Simulation summary

| Compound | System | Functional | Normal kinetic energy of the Ti atom at 6.19 fs [eV] | Normal kinetic energy of the Ti atom at 12.76 fs [eV] | Normal kinetic energy of the Ti atom at 18.77 fs [eV] | Normal kinetic energy of the Ti atom at 27.25 fs [eV] | Normal kinetic energy of the Ti atom at 37.78 fs [eV] | Normal kinetic energy of the Ti atom at 48.25 fs [eV] |
|---|---|---|---|---|---|---|---|---|
| initially clean TiN(100) with 8.4 O atoms added per nm² | recoil ejection of Ti from the surface, Ti given 19.31 eV along the outward surface normal, 1 Ti-N and 4 Ti-O bonds to the rest of the surface, Δz = 0.25 Å below the highest atom, 0.71 nm² cell, 0 K, single run | r²SCAN molecular dynamics | 17.78 | 15.25 | 11.87 | 7.92 | 5.13 | 3.91 |